amorphous InGaZnO4 with a low mass density of 4.75 g cm⁻³, O atom (bonded to 1 In, 1 Ga and 2 Zn; 3.04 Å from the defect) at an O vacancy holding two H (charge +2; as one H on metal and a hydroxyl; the missing O was bonded to 2 In and 1 Ga; nearest metals Ga at 1.7 Å, In at 2.0 Å, In at 2.3 Å, In at 3.6 Å and Zn at 4.6 Å) by r2SCAN (remark: such values missed their lab check; a learned potential made the glass) → oxygen-17 quadrupolar coupling C_Q -2.99 MHz, EFG tensor asymmetry 0.89